* wurtzite gallium nitride, pair made of a S-on-N substitution and a vacancy on the Ga sublattice, lowest-energy structure taken separately for each charge: r²SCAN (remark: not checked against measurements) lowest principal value of the elastic dipole (positive if it expands the crystal) (charge 0) 7.6 eV, middle principal value of the elastic dipole (positive if it expands the crystal) (charge 0) 11.6 eV, highest principal value of the elastic dipole (positive if it expands the crystal) (charge 0) 13.7 eV
* reaction Ni(CH3CH(CH3)NCHCHNC(CH3)CH3)* → Ni* + CH3CH(CH3)NCHCHNC(CH3)CH3* on Ni/Si-terminated NiSi(010) (axes b < a < c): r²SCAN+rVV10//rev-vdW-DF2 (remark: this method puts whole depositions too far uphill) reaction energy (each species adsorbed separately) -0.20 eV
* Si substituting for Hf at the (-111) twin boundary in monoclinic HfO2, charge 0, one solute atom per 1.32 nm²: PBEsol (remark: not checked against measurements) Rice-Wang change in the work of separation per solute atom (negative if embrittling) (solute left where the cleavage finds it) 2.48 eV
* antiferrodistortive strontium titanate, pair made of a Na-on-Sr substitution and a Na-on-Sr substitution, charge -1, spin 1/2, about C1 symmetry, nucleus: O with 2 Ti at 1.90 to 1.98 Å and 2 Sr at 2.69 to 2.73 Å, 2.72 Å from the atom with the most spin, mean of 2 alike: r²SCAN on HSE06 geometries (remark: this charge is never the stable one; some of the distortion may be the host's own; in a test radical the isotropic part was over 25% off the all-electron value) isotropic ¹⁷O hyperfine coupling a -10.6 MHz, axial ¹⁷O hyperfine coupling b (A∥ = a + 2b) -11.1 MHz
* clean Ag(111), ordered monolayer of the carboxylic acid C13H10O2 (R-COOH → RCOO* + ½ H2, R = biphenyl-4-yl), surface density 4.63 molecules per nm², 2 in each cell: rev-vdW-DF2 (remark: this kind of calculation missed its lab check; such tilts were far too large) mean tilt of the tails from the surface normal 6 degrees
* dried amorphous SiO₂ substrate with exposed, strained silicon sites and 1.4 × 10¹⁴ free OH groups per cm², N atom (bonded to 2 C and Sn; one of 2 alike) of intact adsorbed Sn(NMe2)4, 0.69 nm⁻² coverage: HSE06 ΔSCF on r²SCAN+rVV10 geometries (remark: not checked against measurements; one small patch, and a learned potential made the glass; the surface is metastable, as it has a lower form) core-level N 1s binding-energy shift (relative to N bonded to 2 C and Sn in gaseous Sn(NMe2)4) 0.97 eV
* amorphous form of Ga₂O₃, Ga atom (bonded to 4 O; 3.26 Å from the defect) at an O vacancy holding two H (charge +2; as one H on metal and a hydroxyl; the missing O was bonded to 3 Ga; nearest metals Ga at 1.7 Å, Ga at 2.1 Å, Ga at 2.9 Å, Ga at 3.3 Å and Ga at 3.4 Å): LAK on r²SCAN geometries (remark: such values missed their lab check; a learned potential made the glass) quadrupole coupling C_Q of ⁷¹Ga -21.1 MHz
* cubic carbon (C) (space group Fd3̄m, no. 227), substitutional Co impurity, charge 0, spin 1/2, about C2v symmetry, nucleus: C with 4 C at 1.51 to 1.55 Å, 2.62 Å from the atom with the most spin, mean of 4 alike: PBEsol on HSE06 geometries isotropic ¹³C hyperfine coupling a 9.87 MHz, axial ¹³C hyperfine coupling b (A∥ = a + 2b) 1.55 MHz, net spin on the atom (in its Voronoi cell) 0.013 electrons
* amorphous In-Ga-Zn-O (In:Ga:Zn = 3:1:1), O atom (bonded to 4 In; 3.67 Å from the defect) at interstitial H (charge +1; as a hydroxyl; nearest metals Ga at 2.4 Å, In at 2.6 Å, Ga at 2.6 Å, In at 2.9 Å and In at 2.9 Å): HSE06 on r²SCAN geometries (remark: such values missed their lab check; a learned potential made the glass) quadrupole coupling C_Q of ¹⁷O 2.23 MHz
* silicon-I, pair made of a substitutional In impurity and a substitutional In impurity, lowest-energy structure taken separately for each charge: DD-r²SCAN lowest principal value of the elastic dipole (positive if it expands the crystal) (charge 0) 3.4 eV, middle principal value of the elastic dipole (positive if it expands the crystal) (charge 0) 19.3 eV, highest principal value of the elastic dipole (positive if it expands the crystal) (charge 0) 19.3 eV
* crystalline silicon (Fd-3m) with 7.7×10²⁰ cm⁻³ of titanium impurities occupying 1.56% of the lattice sites, periodic charge-neutral doping, pristine r2SCAN lattice constants, SOC not included: r²SCAN (remark: not checked against measurements) mean energy of the Ti d level in the conduction band (above the valence band edge) 1.38 eV, bottom of the Ti d level in the conduction band (above the valence band edge) 0.77 eV, top of the Ti d level in the conduction band (above the valence band edge) 2.09 eV, filling of the Ti d level in the conduction band 0.0 %, share on Ti of the Ti d level in the conduction band 52 %
* amorphous In-Zn oxide (In:Zn = 1:3), Zn atom (with a share of the trapped electrons; neighbours O at 1.93 and 2.05 Å; nearest metal Zn at 2.37 Å; 1.65 Å from the defect) at an O vacancy with one H 3.2 Å away (charge -1; as H on metal; the missing O was bonded to 4 Zn; the metals nearest to the vacant site are Zn at 1.5 Å, Zn at 1.6 Å, Zn at 2.0 Å, Zn at 2.7 Å and Zn at 3.2 Å): LAK on r²SCAN geometries (remark: such values missed their lab check; a learned potential made the glass; it may ionize in a larger cell; metals trap two of the electrons, and in HSE06 such forms are almost never as stable as charge +1; the sign means little, as η is near 1) quadrupole coupling C_Q of ⁶⁷Zn 40.9 MHz, field-gradient asymmetry η 0.94
* gallium zinc oxide (amorphous, 1 Ga per 5 Zn), Zn atom (bonded to 4 O; 2.57 Å from the defect) at interstitial H (charge -1; as a hydroxyl; nearest metals Zn at 2.5 Å, Zn at 2.6 Å, Zn at 2.7 Å, Zn at 2.8 Å and Zn at 2.9 Å): LAK on r²SCAN geometries (remark: such values missed their lab check; a learned potential made the glass; metals trap two of the electrons, and in HSE06 such forms are almost never as stable as charge +1; includes a lasting rearrangement of the glass; the sign means little, as η is near 1) quadrupole coupling C_Q of ⁶⁷Zn -14.9 MHz
* hexagonal silicon carbide (SiC) (space group P6₃mc, no. 186), Cu_Si at the C core of the vacancy-type Frank partial, 4H polytype, b = 1/4[0001], ξ along ⟨11-20⟩, faulted (0001) plane, lowest-energy core among those searched, 12.3 Å line length per defect: r²SCAN (remark: this method missed its lab check in Si; the clean core has a lower form, which was corrected for; the core shifts or is rebuilt, so it depends on the defects' spacing) binding energy to the dislocation (positive if they attract, Fermi level 0.57 eV above the valence band) 3.53 eV, binding energy to the dislocation (positive if they attract, Fermi level 1.74 eV above the valence band) 2.77 eV
* product complex of the gas-phase protolysis Ru(MeCp)2 + CH3OH → Ru(CH3O)(MeCp) + MeCpH, singlet; MeCpH: 1-methylcyclopentadiene: ωB97X-D3(BJ) Ru-C distance (bond that the reaction breaks) 2.11 Å, Ru-C Mayer bond order (bond that the reaction breaks) 2.47, H-O distance (bond that the reaction breaks) 2.24 Å, H-O Mayer bond order (bond that the reaction breaks) 0.00, Ru-O distance (bond that the reaction forms) 2.05 Å, Ru-O Mayer bond order (bond that the reaction forms) 0.62
* reaction Al(N(CH3)2)3I* → Al(N(CH3)2)3* + I* on Al/Cu-terminated θ-CuAl2(101): optB88-vdW//rev-vdW-DF2 (remark: this method puts whole depositions too far uphill) reaction energy (each species adsorbed separately) -0.36 eV
* GaSb (space group F-43m), interstitial F at the Ga core of the 30° Shockley partial, Burgers vector 1/6⟨112⟩, line along ⟨110⟩, glide plane (111), core structure: glide set, with its core atoms paired along the line, one defect per 17.3 Å of line: dielectric-dependent r²SCAN hybrid on r²SCAN geometries (remark: the same calculation in r2SCAN missed its lab check in Si; includes the potential of a charged line, which depends on the cell; an electronic state is unsure) binding energy to the dislocation (positive if they attract, Fermi level at mid-gap, charge +1 at the core and -1 in the bulk) 1.34 eV
* cubic zirconium nitride (ZrN) (space group Fm3̄m, no. 225), Rh-on-N substitution: optB86b-vdW on r²SCAN geometries (remark: not checked against measurements) solution energy (against bulk Rh and N2) 5.90 eV
* wurtzite AlN with Mg and Zr substituting for 25% and 25% of all cations, respectively, and successively filling neighboring (0001) planes, stress-free conditions, Al₂₄Mg₁₂Zr₁₂N₄₈ computational cell, 48 formula units reversing polarization by the lowest-barrier unconstrained path located: HSE06 on r²SCAN+rVV10 geometries (remark: not checked against measurements; its saddle is one of uniform reversal) switching barrier 45.8 meV per formula unit
* ReF₆ + AlH(CH₃)₂ → ReHF₅ + Al(CH₃)₂F ligand-exchange transition state in the gas phase, on the doublet potential energy surface, step 1 of 2: ωB97X-D3(BJ) magnitude of the imaginary frequency 219 cm-1, total Hirshfeld charge on the first reactant's atoms 0.15 e, net spin population on the first reactant's atoms 0.97
* gallium zinc oxide (amorphous, 5 Ga per 1 Zn), Ga atom (neighbours O at 1.83, 1.86, 1.90 and 1.93 Å; nearest metal Ga at 2.95 Å; 3.47 Å from the defect) at interstitial H (charge +1; as a hydroxyl; nearest metals Ga at 2.4 Å, Ga at 2.5 Å, Ga at 2.9 Å, Ga at 3.1 Å and Zn at 3.3 Å): HSE06 ΔSCF on r²SCAN geometries (remark: not checked against measurements; a learned potential made the glass; without the cell's charged background, about 0.2 eV higher per unit of positive charge) core-level Ga 2p binding-energy shift (relative to its element's mean in the defect-free film) 0.74 eV
* bare Al(111), F atom (bonded to Al of the surface; one of 3 alike) of reacted SF6 (split into F3S (with no bond to the surface) and 3 × F (on Al)), coverage 0.91 per nm²: RPBE ΔSCF on r²SCAN+rVV10 geometries (remark: not checked against measurements; other products may be lower) core-level F 1s binding-energy shift (relative to F bonded to S in gaseous SF6, after adding the adsorbate-free surface's work function) -6.79 eV
* gaseous S(OH)(OtBu), name: (tert-butoxo)(hydroxo)sulfur: binary-encounter-Bethe (BEB) theory on Hartree-Fock orbitals with an ωB97M-V threshold (remark: not checked against measurements) total electron-impact ionization cross section at 10 eV 0.270 Å², total electron-impact ionization cross section at 12 eV 0.654 Å², total electron-impact ionization cross section at 15 eV 1.72 Å², total electron-impact ionization cross section at 20 eV 4.98 Å², total electron-impact ionization cross section at 30 eV 10.3 Å², total electron-impact ionization cross section at 50 eV 15.2 Å²
* clean monoclinic ZrO₂(1̄11) slab, N atom (in C12H29N3Ta; bonded to 2 C and Ta; one of 2 alike) of reacted Ta(NtBu)(NEt2)3 (split into C12H29N3Ta (on O and Zr) and C4H10N (on Zr)), 0.56 nm⁻² coverage: PBEsol ΔSCF on r²SCAN+rVV10 geometries (remark: its lab check passed, but had no case like this; other products may be lower) core-level N 1s binding energy (from the vacuum level of the adsorbate-free surface, calibrated to one measured line) 403.60 eV
* rutile tin dioxide, Ir-on-Sn substitution, charge +2, spin 1/2, about D2h symmetry, nucleus: Sn with 6 O at 2.04 to 2.24 Å, 3.77 Å from the atom with the most spin, mean of 4 alike: DD-PBE0 on HSE06 geometries (remark: the isotropic part lacks core polarization) isotropic ¹¹⁹Sn hyperfine coupling a 10.9 MHz, axial ¹¹⁹Sn hyperfine coupling b (A∥ = a + 2b) -3.98 MHz
* zinc-blende indium phosphide, pair made of a Si-on-In substitution and a vacancy on the In sublattice, charge -1, C1 symmetry, local vibrational mode: the 2nd highest of 7: RPBE at r²SCAN's lattice harmonic wavenumber (64-site cell, one k-point) 401 cm-1
* hexagonal aluminum nitride (AlN) (space group P6₃mc, no. 186), (011̄2) surface, wurtzite phase, slab thickness 18.3 Å, stepped cut, in-plane cell vectors of 6.21 and 7.96 Å at 67° to each other, Al at a depth of 1.31 Å from the outermost atom on one face: r²SCAN (remark: may depend on the slab's thickness) Bader charge 2.39 e, shortest Al-N distance 1.991 Å
* amorphous In-Ga-Zn-O (In:Ga:Zn = 5:1:3), O atom (bonded to 4 In; 3.09 Å from the defect) at an O vacancy holding two H (charge +2; as one H on metal and a hydroxyl; the missing O was bonded to 2 In and 2 Zn; nearest metals In at 1.9 Å, Zn at 2.1 Å, Zn at 2.2 Å, In at 2.6 Å and Zn at 3.7 Å): LAK on r²SCAN geometries (remark: such values missed their lab check; a learned potential made the glass) quadrupole coupling C_Q of ¹⁷O 1.97 MHz
* C-type lanthanum oxide, Ta in an interstitial position: DD-RSH-CAM (remark: a lower state may be missing; an unsure finite-size correction; a charge may not be stable; this method missed its lab check on levels) emission width at 300 K (hole capture at charge +4) 0.74 eV
* wurtzite ZnO (space group P63mc), vanadium (V, which isn't a vacancy) on Zn's site, charge +1, spin 1, about C3v symmetry, nucleus: O with 1 V at 1.91 Å and 3 Zn at 2.02 to 2.04 Å, 1.91 Å from the atom with the most spin, mean of 3 alike: HSE06 net p spin on the atom (in its PAW sphere) 0.004 electrons
* cubic hafnium nitride (HfN) (space group Fm3̄m, no. 225), Nb-on-Hf substitution: r²SCAN Bader charge of Nb 1.41 e, magnetic moment of Nb 0 μB, relaxation volume -1.2 Å³, shortest Nb-N distance 2.31 Å
* additional Cl atom in a-Al₆₀Ti₄₀, in one cell, at the highest saddle of the easiest endless path, with nearby atoms Ti 2.26, Al 2.29, Ti 2.33, Ti 2.34 Å away, without zero-point energy: RPBE on rescaled r²SCAN geometries (remark: not checked against measurements; a most stable site has a host atom moved to another place, and a lower one may have been missed; for H in metallic glasses such barriers are mostly above the measured ones; a learned potential made the glass) activation energy of diffusion 1.76 eV